## one Cu atom on free-standing graphene with a Stone-Wales defect
rev-vdW-DF2 on r2SCAN+rVV10 geometries results
remark: not checked against measurements
barrier to pass through the sheet from where it lands: 4.52 eV